DFT results

compound & space group & case & theory & result \\
\hline
V2Fe & Cmcm & lattice fixed to that of Ti2Fe & LDA & density of states within about 0.2 eV of the Fermi energy 1.212 states/eV per atom; spin polarization around the Fermi energy 40.12 %; highest spin moment of any atom 0.901 μ_B \\
MnPt5 & Cmmm & +2% biaxial strain in the (010) plane, other dimensions held & PBEsol & density of states within about 0.2 eV of the Fermi energy 1.077 states/eV per atom; spin polarization around the Fermi energy 21.32 %; highest spin moment of any atom 3.823 μ_B; mean in-plane stress (negative in compression) 10.02 GPa \\
Ti2TaAl5 & Pmmm & - & LDA & density of states within about 0.2 eV of the Fermi energy 0.411 states/eV per atom \\
TiV4W & F-43m & +2% equibiaxial strain in (001) & PBEsol & density of states within about 0.2 eV of the Fermi energy 1.489 states/eV per atom; E_strain 7.583 meV/atom; mean in-plane stress (negative in compression) 4.386 GPa \\